Task: estimate the HSE06 ΔSCF on r2SCAN+rVV10 geometries result for a surface Hf atom (bonded to 7 O, and to S of the adsorbate; 1.5 Å below the adsorbate-free surface's top heavy atom) beside reacted MeSH (split into CH3S (on Hf) and H (on O)) on pristine monoclinic HfO2(-111) (coverage 0.76 per nm²) (remark: its lab check passed, but had no case like this; other products may be lower; less sure for a transition metal in a compound).
Answer: Hf 4f7/2 BE shift from the substrate signal 0.10 eV